With GGA-PBEsol, we obtain for Ni₄Cu₅Sn₃ (P3m1, #156) a density of states within about 0.4 eV of the Fermi energy of 0.462 states/eV per atom. Calculations on Li₂MgY₃S₆ (C2/m, #12) with r2SCAN meta-GGA yield a density of states within about 0.4 eV of the Fermi energy of 0.228 states/eV per atom, a Voigt–Reuss–Hill shear modulus of 40.47 GPa, a modulus of elasticity (Hill average) of 100.3 GPa, a Poisson's ratio (Voigt–Reuss–Hill average) of 0.239, a polycrystalline longitudinal elastic wave velocity v_l of 5.841 km/s and a transverse sound velocity v_t of the polycrystalline aggregate of 3.420 km/s. With HISS, we obtain for FeCo4Pt8 (C2/m) (at 8 GPa) a density of states within about 0.4 eV of the Fermi energy of 0.330 states/eV per atom, a spin polarisation near the Fermi level of -24.06 % and a maximum local spin moment of 3.482 μB. With rMS-RPBEl, we obtain for Y3Pd2Al7 (R-3m) (+2% uniaxial strain along [0001], other dimensions held) a density of states within about 0.4 eV of the Fermi energy of 0.467 states/eV per atom, a strain energy E_s of 4.135 meV atom⁻¹ and a σ (uniaxial, tension positive) of 3.543 GPa.